crystal; symmetry; method; remark; result
Bi3Cu3Si2; P1, no. 1; r²SCAN+rVV10; -; heat of formation 0.02 eV per atom
PtTi2Te4; Cm; r²SCAN+rVV10; the magnetic order is undecided; magnetic moment 0.02 Bohr magnetons per atom
As2In2TeZn; Imm2, no. 44; DFT (r2SCAN); -; heat of formation -0.44 eV per atom
AsCaNa; P4/nmm, no. 129; hybrid DFT (HSE06); -; calculated bandgap energy 1.55 eV